Crystal, Symmetry, System, Functional, Remark, Result, experiment
orthorhombic TaMo2, Cmcm, -, r²SCAN, -, ρ_calc 12.64 g/cm^3; average nearest-neighbor distance ⟨d_NN⟩ 2.745 Å; lattice parameter along the a axis 4.509 Å; b-axis lattice constant 13.59 Å; lattice parameter c 3.195 Å; avg. NN distance at the Ta site (8 neighbors) 2.785 Å, -
tetragonal lead scandium niobate, P4/mmm, -, mBEEF, -, atomic volume 14 Å3/atom, -
NiO2, P63mc, +1.5% biaxial strain in the (0001) plane, rVV10, doubtful: it relaxed to a cell whose proportions differ from the given one's by over 8%, atomic volume 10 Å3/atom, -
4H-silicon carbide, -, at 2.5 GPa, r²SCAN, -, bulk modulus 237 GPa, "SiC (4H, P63mc) at ambient pressure: bulk modulus = 220 GPa (300 K, adiabatic, from measured elastic constants)"
monoclinic HfSnSe2Te2, C2/m, +2% biaxial strain in the (100) plane, LDA, -, "near-Fermi-level density of states (DOS, window half-width ≈ 0.2 eV) 0.462 states/eV per atom", -
rhombohedral Hf2SbS, R3m, -, r²SCAN, -, formation energy -1.0 eV per atom, -
tetragonal Zr2CuSb3, P-4m2, -, PBEsol, -, c-axis resistivity–mean free path product 37.63 10⁻¹⁶ Ω m², -
Pb2HfZrO6, P1, -, MS0, -, atomic volume 14 Å3/atom, -